First-principles data

Calculations on monoclinic calcium manganese iron nitride Ca<sub>4</sub>MnFeN<sub>4</sub> [Cm] with MACE-MPA-0 (machine-learned potential) (remark: not the ground state) yield a Hill shear modulus of 41.73 GPa, an E<sub>VRH</sub> of 105.2 GPa, a highest zone-center phonon frequency of the computed cell of 592.7 cm^-1, an alloy formation enthalpy from the C2/m parent compounds Ca<sub>2</sub>FeN<sub>2</sub> and Ca<sub>2</sub>MnN<sub>2</sub> of -6.469 meV/atom, a Poisson's ratio (Hill) of 0.261 and a longitudinal wave velocity of the polycrystalline aggregate of 6.048 km s⁻¹.
Calculations on orthorhombic Rb<sub>4</sub>Al<sub>3</sub>GaSi<sub>2</sub>Ge<sub>2</sub> [Imm2] with PBEsol yield a Hill shear modulus of 22.57 GPa, an E<sub>VRH</sub> of 54.88 GPa, a highest zone-center phonon frequency of the computed cell of 431.2 cm^-1, an alloy formation enthalpy from the P-6m2 parent compounds Rb<sub>2</sub>Ga<sub>2</sub>SiGe and Rb<sub>2</sub>Al<sub>2</sub>SiGe of 2.841 meV/atom, a Poisson's ratio (Hill) of 0.216 and a longitudinal wave velocity of the polycrystalline aggregate of 4.396 km s⁻¹.
With PET-OMat-S (machine-learned potential), we obtain for Ag2HfAs2 [P-3m1] a Hill shear modulus of 36.95 GPa, an E<sub>VRH</sub> of 97.60 GPa, an elastic modulus C<sub>11</sub> of 146.7 GPa, an elastic modulus C<sub>12</sub> of 72.72 GPa, an elastic modulus C<sub>13</sub> of 68.75 GPa and an elastic modulus C<sub>33</sub> of 111.7 GPa.
With PET-OMat-S (machine-learned potential), we obtain for orthorhombic Ba4AsBr5 [#71] a Hill shear modulus of 9.90 GPa, an E<sub>VRH</sub> of 25.07 GPa, a Poisson's ratio (Hill) of 0.266, a longitudinal wave velocity of the polycrystalline aggregate of 2.769 km s⁻¹, a v<sub>t</sub> (polycrystal) of 1.563 km s⁻¹ and an elastic Debye temperature θ<sub>D</sub> of 149.0 K.
With PET-OMat-S (machine-learned potential), we obtain for orthorhombic intermetallic MoRhAg [Imm2] a Hill shear modulus of 79.76 GPa, an E<sub>VRH</sub> of 208.8 GPa, a Poisson's ratio (Hill) of 0.309, a longitudinal wave velocity of the polycrystalline aggregate of 5.137 km s⁻¹, a v<sub>t</sub> (polycrystal) of 2.702 km s⁻¹ and an elastic Debye temperature θ<sub>D</sub> of 360.5 K.
Calculations on CuBiZrS4 [Imma] with PBEsol yield a Hill shear modulus of 31.18 GPa, an E<sub>VRH</sub> of 82.37 GPa, a Poisson's ratio (Hill) of 0.321, a longitudinal wave velocity of the polycrystalline aggregate of 4.672 km s⁻¹, a v<sub>t</sub> (polycrystal) of 2.400 km s⁻¹ and an elastic Debye temperature θ<sub>D</sub> of 287.5 K.
With MACE-MPA-0 (machine-learned potential), we obtain for Nb2Co5Ni [Cmmm] a Hill shear modulus of 95.91 GPa, an E<sub>VRH</sub> of 249.7 GPa, a highest zone-center phonon frequency of the computed cell of 231.9 cm^-1, an alloy formation enthalpy from the I4/mmm parent compounds NbCo<sub>3</sub> and NbNi<sub>3</sub> of 6.848 meV/atom, a Poisson's ratio (Hill) of 0.302 and a longitudinal wave velocity of the polycrystalline aggregate of 6.119 km s⁻¹.
With AM05, we obtain for tetragonal Pb<sub>2</sub>Ag<sub>2</sub>SeTeF<sub>2</sub> [P4mm] a Hill shear modulus of 24.08 GPa, an E<sub>VRH</sub> of 64.32 GPa, an elastic modulus C<sub>11</sub> of 105.5 GPa, an elastic modulus C<sub>12</sub> of 55.79 GPa and an elastic modulus C<sub>13</sub> of 54.12 GPa.
Calculations on orthorhombic TaNb<sub>3</sub>AsN<sub>3</sub> [Pmm2] with PET-OMat-S (machine-learned potential) yield a Hill shear modulus of 120.7 GPa, an E<sub>VRH</sub> of 310.2 GPa, a Poisson's ratio (Hill) of 0.285, a longitudinal wave velocity of the polycrystalline aggregate of 6.545 km s⁻¹, a v<sub>t</sub> (polycrystal) of 3.588 km s⁻¹ and an elastic Debye temperature θ<sub>D</sub> of 509.6 K.
Calculations on hexagonal intermetallic Na<sub>2</sub>LiBi [P6<sub>3</sub>/mmc] with PBEsol yield a Hill shear modulus of 15.33 GPa, an E<sub>VRH</sub> of 36.92 GPa, an elastic modulus C<sub>11</sub> of 47.24 GPa, an elastic modulus C<sub>12</sub> of 11.43 GPa, an elastic modulus C<sub>13</sub> of 6.95 GPa and an elastic modulus C<sub>33</sub> of 42.97 GPa.
With MACE-MPA-0 (machine-learned potential), we obtain for rhombohedral NaLiTiTeO<sub>6</sub> [R3] a Hill shear modulus of 31.24 GPa, an E<sub>VRH</sub> of 77.03 GPa, an elastic modulus C<sub>11</sub> of 189.4 GPa, an elastic modulus C<sub>12</sub> of 74.44 GPa, an elastic modulus C<sub>13</sub> of 5.67 GPa and an elastic modulus C<sub>33</sub> of 37.17 GPa.
With PET-MAD-S 1.6 (machine-learned potential), we obtain for hexagonal K<sub>2</sub>Cu<sub>2</sub>SeTe [P-6m2] a Hill shear modulus of 22.26 GPa, an E<sub>VRH</sub> of 55.11 GPa, an elastic modulus C<sub>11</sub> of 91.78 GPa, an elastic modulus C<sub>12</sub> of 33.70 GPa, an elastic modulus C<sub>13</sub> of 13.20 GPa and an elastic modulus C<sub>33</sub> of 42.57 GPa.
With PET-MAD-S 1.6+D3(BJ) (machine-learned potential), we obtain for monoclinic ordered CuInSe0.5S0.5Te [C2] a Hill shear modulus of 20.26 GPa, an E<sub>VRH</sub> of 54.39 GPa, a highest zone-center phonon frequency of the computed cell of 283.9 cm^-1, a Poisson's ratio (Hill) of 0.343, a longitudinal wave velocity of the polycrystalline aggregate of 3.818 km s⁻¹ and a v<sub>t</sub> (polycrystal) of 1.869 km s⁻¹.
Calculations on tetragonal CuPN<sub>2</sub> [I-42d] with PET-OMAD-S (machine-learned potential) yield a Hill shear modulus of 96.97 GPa, an E<sub>VRH</sub> of 253.3 GPa, an elastic modulus C<sub>11</sub> of 299.8 GPa, an elastic modulus C<sub>12</sub> of 165.4 GPa, an elastic modulus C<sub>13</sub> of 174.7 GPa and an elastic modulus C<sub>33</sub> of 337.5 GPa.
Measurements on PbTiO3 (P4mm) find a Young's modulus of 81 GPa (298 K), a C11 of 237 GPa (tetragonal), a C12 of 101 GPa (single crystal, Brillouin scattering), a C13 of 70 GPa (tetragonal) and a C33 of 105 GPa (single crystal, Brillouin scattering). Calculations on tetragonal perovskite PbTiO<sub>3</sub> with PET-OMAD-S (machine-learned potential) yield a Hill shear modulus of 42.77 GPa, an E<sub>VRH</sub> of 107.9 GPa, an elastic modulus C<sub>11</sub> of 228.6 GPa, an elastic modulus C<sub>12</sub> of 100.0 GPa, an elastic modulus C<sub>13</sub> of 71.34 GPa and an elastic modulus C<sub>33</sub> of 48.43 GPa.
Calculations on IrCu8 [I4/mmm] with PET-MAD-S 1.6 (machine-learned potential) yield a Hill shear modulus of 57.81 GPa, an E<sub>VRH</sub> of 154.3 GPa, an elastic modulus C<sub>11</sub> of 256.5 GPa, an elastic modulus C<sub>12</sub> of 80.28 GPa, an elastic modulus C<sub>13</sub> of 136.3 GPa and an elastic modulus C<sub>33</sub> of 186.2 GPa.